Calculated properties

* orthorhombic perovskite sodium nickel fluoride, at 300 K: r²SCAN+U upper cut-off frequency enclosing 50% of the integrated spectral thermal conductivity κ(ω) for 100 nm grains 78 cm^-1, upper cut-off frequency enclosing 90% of the integrated spectral thermal conductivity κ(ω) for 100 nm grains 310 cm^-1
* magnesium metaborate (C2/c), at 600 K: r²SCAN upper cut-off frequency enclosing 50% of the integrated spectral thermal conductivity κ(ω) for 100 nm grains 192 cm^-1, upper cut-off frequency enclosing 90% of the integrated spectral thermal conductivity κ(ω) for 100 nm grains 668 cm^-1
* Y4Ga2O9 (P2_1/c), at 300 K: r²SCAN upper cut-off frequency enclosing 50% of the integrated spectral thermal conductivity κ(ω) for 100 nm grains 56 cm^-1, upper cut-off frequency enclosing 90% of the integrated spectral thermal conductivity κ(ω) for 100 nm grains 164 cm^-1
* Sc2Se3 (P21/m), at 600 K: r²SCAN+rVV10 upper cut-off frequency enclosing 50% of the integrated spectral thermal conductivity κ(ω) for 100 nm grains 55 cm^-1, upper cut-off frequency enclosing 90% of the integrated spectral thermal conductivity κ(ω) for 100 nm grains 145 cm^-1
* orthorhombic YFeO3 (Pnma), at 300 K: r²SCAN+U upper cut-off frequency enclosing 50% of the integrated spectral thermal conductivity κ(ω) for 100 nm grains 91 cm^-1, upper cut-off frequency enclosing 90% of the integrated spectral thermal conductivity κ(ω) for 100 nm grains 311 cm^-1
* AgNiF3 (Pnma), at 300 K: r²SCAN+U upper cut-off frequency enclosing 50% of the integrated spectral thermal conductivity κ(ω) for 100 nm grains 67 cm^-1, upper cut-off frequency enclosing 90% of the integrated spectral thermal conductivity κ(ω) for 100 nm grains 381 cm^-1
* AlAsTe (Pca2_1), at 300 K: r²SCAN upper cut-off frequency enclosing 50% of the integrated spectral thermal conductivity κ(ω) for 100 nm grains 70 cm^-1, upper cut-off frequency enclosing 90% of the integrated spectral thermal conductivity κ(ω) for 100 nm grains 108 cm^-1
* Ti(PO4)F (C2/c), at 300 K: r²SCAN upper cut-off frequency enclosing 50% of the integrated spectral thermal conductivity κ(ω) for 100 nm grains 97 cm^-1, upper cut-off frequency enclosing 90% of the integrated spectral thermal conductivity κ(ω) for 100 nm grains 328 cm^-1
* Cs2Mn3Te4 (Ibam), at 300 K: r²SCAN+rVV10 upper cut-off frequency enclosing 50% of the integrated spectral thermal conductivity κ(ω) for 100 nm grains 34 cm^-1, upper cut-off frequency enclosing 90% of the integrated spectral thermal conductivity κ(ω) for 100 nm grains 73 cm^-1
* cesium hexachloroselenate (Fm-3m), at 300 K: r²SCAN+rVV10 upper cut-off frequency enclosing 50% of the integrated spectral thermal conductivity κ(ω) for 100 nm grains 40 cm^-1, upper cut-off frequency enclosing 90% of the integrated spectral thermal conductivity κ(ω) for 100 nm grains 276 cm^-1
* hexagonal barium bromide, at 300 K: r²SCAN+rVV10 upper cut-off frequency enclosing 50% of the integrated spectral thermal conductivity κ(ω) for 100 nm grains 43 cm^-1, upper cut-off frequency enclosing 90% of the integrated spectral thermal conductivity κ(ω) for 100 nm grains 112 cm^-1
* Ca7SnN6 (Ibam), at 300 K: r²SCAN upper cut-off frequency enclosing 50% of the integrated spectral thermal conductivity κ(ω) for 100 nm grains 72 cm^-1, upper cut-off frequency enclosing 90% of the integrated spectral thermal conductivity κ(ω) for 100 nm grains 246 cm^-1